Simulation summary

[r²SCAN+rVV10] tetragonal BaTiO₃(110) (distorted by relaxation)/1L WSe₂ interface (remark: this method missed its lab check): electronic permittivity of the film's bulk crystal along the normal = 5.81